DFT results

single N atom on free-standing graphene with a six-atom, one-ring hole whose 6 edge atoms are each terminated by one H; transition-state theory on rev-vdW-DF2 on r2SCAN+rVV10 geometries (remark: not checked against measurements; bonds of the sheet break open; rough, by a factor of ten or more; no tunnelling); log10 of the rate of crossing the barrier through the sheet in s⁻¹ (from where it lands, 25 °C) 1.6; log10 of the rate of crossing the barrier through the sheet in s⁻¹ (from where it lands, 400 °C) 7.9
isolated P atom on free-standing pristine single-layer 1H-MoS2; transition-state theory on RPBE-D3(0) on r2SCAN+rVV10 geometries (remark: not checked against measurements; the atom probably desorbs more easily than it passes; rough, by a factor of ten or more; no tunnelling); log10 of the rate of crossing the barrier through the sheet in s⁻¹ (from where it lands, 25 °C) -43.9; log10 of the rate of crossing the barrier through the sheet in s⁻¹ (from where it lands, 400 °C) -13.0